Calculated properties

Q: What does r2SCAN with HSE06 band edges give for Al vacancy in InAl3As4 [P-43m]?
A: The charge-state transition level (1+/3+) referenced to the VBM is 0.36 eV, the charge-state transition level (1+/3+) under the CBM is 1.82 eV, the charge-state transition level (1−/1+) referenced to the VBM is 0.66 eV, the charge-state transition level (1−/1+) under the CBM is 1.52 eV, the charge-state transition level (2−/1−) referenced to the VBM is 0.97 eV and the charge-state transition level (2−/1−) under the CBM is 1.20 eV.